orthorhombic Hg₂CrGe₂ (space group Imm2) by PBE → density of states within about 0.2 eV of the Fermi energy 0.349 states/eV per atom, spin polarization near the Fermi level 20.69 %, highest spin magnetic moment among all atomic sites 3.651 Bohr magnetons
trigonal InGaNAs (space group P3m1), [1-100] axis strained uniaxially by +1.2% by PBEsol → length of lattice vector a 3.635 angstrom, unit-cell edge length c 6.597 angstrom, ρ_calc 6.064 g/cm3, avg. NN distance r_NN 2.235 angstrom, distance from arsenic to the closest atom in its first coordination shell 2.514 angstrom, longest As–neighbour distance in the first coordination sphere 2.552 angstrom